Computed values

| crystal | symmetry | case | method | remark | Li–C bond-stretching force constant k (3 closest C among the neighbours of Li and of its original site) [eV/Å²] | stretching constant k(Li–Si) for the nearest Si among atoms neighboring Li or its starting site [eV/Å²] | longitudinal force constant between Li and each of the 2nd to 3rd nearest Si atoms neighboring it or its starting site [eV/Å²] | longitudinal spring constant between lithium and its 4th through 5th nearest silicon atoms among the neighbors of its relaxed and initial positions [eV/Å²] | Li–Si bond-stretching force constant (6th closest Si atom among the neighbours of Li and of its original site) [eV/Å²] | Li–Si bond-stretching force constant (7th closest Si atom among the neighbours of Li and of its original site) [eV/Å²] |
|---|---|---|---|---|---|---|---|---|---|---|
| 3C-CSi | F$\bar{4}$3m, no. 216 | Li atom occupying a C lattice site, net charge +1 e, 2 unpaired e⁻, Li relaxed off-site as in an interstitial-vacancy complex | DFT-PBEsol | from a small supercell, whose images affect the defect strongly; rough, as an atom is too loosely held to be harmonic; sensitive to a small gap between the defect's levels | 3.7 | 5.0 | 4.6 | 3.3 | 3.3 | -0.1 |